DFT results

With DFT-r2SCAN, we obtain for an O atom (bonded to 1 In and 2 Ga; 2.67 Å from the defect) at an O vacancy holding one H (charge +1; as H on metal; the missing O was bonded to 1 In, 1 Ga and 1 Zn; nearest metals Zn at 2.0 Å, Ga at 2.0 Å, In at 2.5 Å, Ga at 2.7 Å and Ga at 3.1 Å) in amorphous InGaZnO4 (remark: not checked against measurements; a learned potential made the glass; without the cell's charged background, about 0.2 eV higher per unit of positive charge; with the core hole its sign may differ) an initial-state oxygen 1s core-electron binding energy minus its mean value in the film without defects of 0.01 eV and an O 1s binding energy shift without final-state effects, relative to the same atom in the absence of the defect of 0.21 eV.